DFT results

Formula	Space group	Case	Method	Result
Sc3C2	No. 12	(40-1) surface plane	r²SCAN	WF 3.17 eV
TeSe2	No. 5	(100) surface plane	r²SCAN	E_vac − E_VBM 5.35 eV
Li4Ni9O11	No. 166	-	r2SCAN+U+rVV10	bulk modulus 143 GPa
NaSr4GdYAl(BO3)6	No. 1	-	HSE	calculated band-gap energy 6.65 eV
Mg2Be6Te3Se5	No. 1	-	HSE	calculated band-gap energy 3.44 eV
Nd5NSe4	No. 12	(11-1) surface plane	r²SCAN	WF 2.75 eV
Th2SiO6	No. 15	-	r²SCAN	magnetic moment per atom 0.00 μ_B/atom
Cs4RbLi4Te4	I4/mmm	-	r2SCAN+rVV10	magnetic moment per atom 0.00 μ_B/atom